With GGA-PBEsol, we obtain for the (100) surface of Sc2Se2Te (space group I-4m2) (8.2 Å film) a conduction band minimum below the vacuum level of 5.15 eV. With DFT-LDA, we obtain for a thin film exposing the (110) face of PbSnTe$_2$ (approximately 10 Å thick, {100} in cubic notation) an ionisation energy of 4.33 eV. Calculations on AlAs$_4$Ga$_2$In$_2$P (space group Cm, #8) with GGA-PBEsol yield a hole effective mass (harmonic mean over directions) of 0.302 m_0 and an energy relative to the composition-weighted average of Ga$_4$AlPAs$_4$ and In$_4$AlPAs$_4$ in their Imm2 forms of 8.258 meV/atom. Calculations on Al$_4$As$_4$GaSb (space group R3m, #160) with PET-MAD-S 1.6 (machine-learned potential) yield a G$_{VRH}$ of 36.43 GPa and a Young's modulus (Voigt–Reuss–Hill average) of 91.57 GPa. Calculations on neutral V$_\text{Pd}$ in FePd (iron palladium) (space group R-3m, #166) (32 atoms per supercell) with GGA-PBE yield an average nearest-neighbor outward relaxation at the defect site of -0.051 angstrom and a largest host-atom relaxation distance of 0.056 angstrom. With GGA-PBEsol, we obtain for the GaNi$_2$Zn (110) surface (space group P4/mmm, #123) (10.1 Å thick film) a mean nearest-neighbour distance of 2.432 angstrom, a vertical distance between the film's topmost and bottommost nuclei of 8.508 angstrom and a shortest interatomic contact of 2.363 angstrom. With PET-OMat-S (machine-learned potential), we obtain for the (010) facet of In2GaAlSb4 (space group Cm, monoclinic) (9.1 Å film) a γ$_{surf}$ of 0.40 J m-2. Calculations on the (11-20) surface of wurtzite InN (space group P63mc) (7.1 Å film) with PBE+D4 yield an ionisation energy of 5.34 eV. With GGA-PBEsol, we obtain for the (11-20) surface of Hg2Zn3S4Se (space group R3m) (7.9 Å film) a γ$_{surf}$ of 0.29 J m-2. Calculations on the t-tellurium (0001) surface (11.9 Å thick film) with HSE yield an ionisation energy of 5.42 eV. In the lab, Te (P3121) shows an ionisation energy of 4.9 eV (sum of gap and electron affinity). Calculations on the N$_3$NbTi$_2$ (001) surface (space group Immm, #71) (13.6 Å thick film) with r²SCAN (remark: doubtful: it includes the strain energy of another functional's geometry) yield a γ$_{surf}$ of 2.78 J m-2. Calculations on GeNi$_3$RuSi (space group Pmn2$_1$, #31) with MACE-MPA-0 (machine-learned potential) yield an incompressibility of 194 GPa. Calculations on the AlGa$_2$In$_3$N$_6$ (10-10) surface (space group P31m, #157) (5.1 Å thick film) with GGA-PBE yield an ionisation energy of 5.19 eV. Calculations on neutral V$_\text{Cd}$ (site 1 of 2) in CdSe$_3$Zn$_2$ (space group P3m1, #156) (48 atoms per supercell) with PBE+D3(BJ) yield a computed widest gap in the density of states around E$_F$ of 0.884 eV and a computed energy gap between occupied and unoccupied states of 0.000 eV. Calculations on Mg2Zn4S3Se3 (space group P3m1) with mBJ yield a computed widest gap in the density of states around E$_F$ of 3.156 eV and a computed energy gap between occupied and unoccupied states of 3.156 eV. Calculations on Fe$_\text{Rh}$ in B2 rhodium aluminide (space group Pm-3m, #221) (1/16 substitution) with DFT-LDA yield an electronic density of states near the Fermi level (within about 0.4 eV) of 0.266 states/eV per atom.